{"compound": "MgSc5Zn4", "space_group": "P4/mmm, No. 123", "system": "(110)-oriented surface, 9.3 Å slab", "method": "r2SCAN+D3(BJ)-ATM", "γ_surf [J m-2]": 1.56}
{"compound": "Pb4S3", "space_group": "C2/m, No. 12", "method": "r²SCAN", "volume [Å³/atom]": 27.4}
{"compound": "RhNi3Al4", "space_group": "P4/mmm, No. 123", "system": "Cu at the Ni position (site 1 of 2), substituted fraction x = 1/12", "method": "N12", "energy of substitution [eV]": 1.02}
{"compound": "MgHfNiZn", "space_group": "F-43m, No. 216", "method": "GGA-PBEsol", "computed band-gap energy [eV]": 0.00}
{"compound": "MgZn2O3", "space_group": "Cc, No. 9", "system": "(010)-oriented surface, 4.8 Å slab", "method": "HSE", "ionization potential [eV]": 6.39}
{"compound": "Cu3AsS4", "space_group": "I-42m, No. 121", "method": "LDA", "DOS near EF (about ±0.4 eV) [states/eV per atom]": 0.259}
{"compound": "TiNi2Al", "space_group": "P63/mmc, No. 194", "system": "neutral antisite Ti on the Ni sublattice, calculated in a cell of 32 atoms", "method": "AM05", "DOS near EF (about ±0.4 eV) [states/eV per atom]": 0.741}
{"compound": "TaCoSi", "space_group": "Pnma, No. 62", "system": "Hf at the Ta position, substituted fraction x = 1/8", "method": "r2SCAN+SOC", "DOS near EF (about ±0.4 eV) [states/eV per atom]": 0.433}
{"compound": "In3Ga2P5", "space_group": "Imm2, No. 44", "system": "neutral antisite Ga on the P sublattice (site 1 of 3), calculated in a cell of 30 atoms", "method": "r2SCAN+D3(BJ)-ATM", "remark": "doubtful", "total spin moment ms of the cell [μB]": 0.346, "maximum spin magnetic moment on a single atom [μB]": 0.053}
{"compound": "Rh6PtGa", "space_group": "C2/m", "system": "neutral Ga-on-Rh antisite (next to 2 Ga, 2 Pt and 8 Rh), 32-atom cell", "method": "vdW-DF3-opt2", "DOS near EF (about ±0.4 eV) [states/eV per atom]": 1.160}
{"compound": "CuGaSn3O8", "space_group": "Cm, No. 8", "system": "neutral antisite Cu on the Sn sublattice (site 1 of 2), calculated in a cell of 26 atoms", "method": "GGA-PBEsol", "average nearest-neighbor outward relaxation at the defect site [angstrom]": -0.011, "largest displacement magnitude among host-lattice atoms [angstrom]": 0.555}
{"compound": "Zr5NbC6", "space_group": "C2/m, No. 12", "system": "Si at the C position (site 2 of 2), substituted fraction x = 1/18", "method": "r²SCAN", "DOS near EF (about ±0.4 eV) [states/eV per atom]": 0.208}
{"compound": "FeCo5Al6", "space_group": "Cmmm, No. 65", "system": "(010)-oriented surface, 6.0 Å slab", "method": "LDA", "remark": "doubtful: it includes the strain energy of another functional's geometry", "γ_surf [J m-2]": 2.73}
{"compound": "In7GaSe5S3", "space_group": "P3m1, No. 156", "system": "Sb at the S position (site 3 of 3), substituted fraction x = 1/12", "method": "r2SCAN+D3(BJ)-ATM", "total spin moment ms of the cell [μB]": 0.997, "maximum spin magnetic moment on a single atom [μB]": 0.218}
{"compound": "Ca6SeTe4S", "space_group": "C2/m", "method": "GGA-PBEsol", "volume [Å³/atom]": 28.7}
{"compound": "BaGdO2", "space_group": "R-3m, No. 166", "system": "(11-20)-oriented surface, 5.3 Å slab", "method": "HSE", "magnetic moment per atom [Bohr magnetons per atom]": 1.97}